Cu2PO4 in #121 was studied in vdW-DF3-opt2, where its ΔE vs. competing phases equals -6 meV/atom and its D(EF) equals 0.30 per eV per atom.
Within r2SCAN, Na2C3O7 in #2 is found to have a ΔE vs. competing phases of 40 meV/atom.